Simulation summary

Within RPBE, BN (F-43m) (under uniaxial tension along [100], all other stress components relaxed) (remark: not checked against measurements; in r2SCAN an instability sets in before the peak) is found to have a nominal tensile strain at the stress maximum of 42.5 %. Within PBEsol, W (Im-3m) (under uniaxial tension along [211], all other stress components relaxed) (remark: not checked against measurements) is found to have a nominal tensile strain at the stress maximum of 15.8 %. Within PBEsol, GaAs (F-43m) (in tension along [210], other stresses relaxed) (remark: not checked against measurements) is found to have a nominal tensile strain at the stress maximum of 21 %. LiNbO3 (R3c) (LiNbO3-type structure, in tension along [0001], other stresses relaxed) was studied in r2SCAN (remark: not checked against measurements; in r2SCAN an instability sets in before the peak), where its nominal tensile strain at the stress maximum equals 20 %. Within r2SCAN, Cu (Fm-3m) (under uniaxial tension along [110], all other stress components relaxed) (remark: not checked against measurements) is found to have a nominal tensile strain at the stress maximum of 7.5 %. Within RPBE, La2O3 (P-3m1) (A-type structure, in tension along [10-10], other stresses relaxed) (remark: not checked against measurements) is found to have a nominal tensile strain at the stress maximum of 25 %. Within PBEsol, HfO2 (P21/c) (baddeleyite lattice, a < b < c, β = 100°, stretched along [010], other σ_ij = 0) (remark: not checked against measurements) is found to have a nominal tensile strain at the stress maximum of 11.2 %. Within RPBE, TaAl3 (I4/mmm) (D022 structure, in tension along [001], other stresses relaxed) (remark: not checked against measurements; in r2SCAN an instability sets in before the peak) is found to have a nominal tensile strain at the stress maximum of 25 %. GeTe (R3m) (polar rhombohedral structure, in tension along [0001], other stresses relaxed) was studied in RPBE (remark: not checked against measurements; the functionals may not fail in the same way), where its nominal tensile strain at the stress maximum equals 8.8 %. Within r2SCAN, Si (Fd-3m) (under uniaxial tension along [100], all other stress components relaxed) (remark: not checked against measurements) is found to have a nominal tensile strain at the stress maximum of 27.5 %. Ir (Fm-3m) (under uniaxial tension along [211], all other stress components relaxed) was studied in r2SCAN (remark: not checked against measurements; in r2SCAN an instability sets in before the peak), where its nominal tensile strain at the stress maximum equals 12.5 %. Within r2SCAN, SiO2 (P3121) (low-quartz structure, tension ∥ [10-10], all other σ_ij = 0) (remark: not checked against measurements; another distortion may set in much earlier; the crystal gives way abruptly) is found to have a nominal tensile strain at the stress maximum of 43.8 %.